{"compound": "RhKAs2O7", "space_group": "P-1", "method": "DFT-r2SCAN", "formation energy [eV per atom]": -1.38}